Simulation summary

* product complex of the gas-phase ligand exchange Ni(acac)2 + Al(CH3)2Cl → Ni(acac)Cl + Al(acac)(CH3)2, triplet; acac: acetylacetonate: ωB97X-D3(BJ) Ni-O distance (bond that the reaction breaks) 1.99 Å, Ni-O Mayer bond order (bond that the reaction breaks) 0.72, Al-Cl distance (bond that the reaction breaks) 3.80 Å, Al-Cl Mayer bond order (bond that the reaction breaks) 0.07, Ni-Cl distance (bond that the reaction forms) 2.24 Å, Ni-Cl Mayer bond order (bond that the reaction forms) 0.74
* gas-phase ligand metathesis Ni(acac)2 + SiH2I2 → Ni(acac)I + SiH2IOC(CH3)(CHC(CH3)(O)), acac: acetylacetonate: ωB97X-D3(BJ) (remark: a ground state's spin is unsure) Ni-O distance (reacting bond in the first reactant) 1.93 Å, Ni-O Mayer bond order (reacting bond in the first reactant) 1.03, Hirshfeld charge on the Ni in the first reactant 0.42 e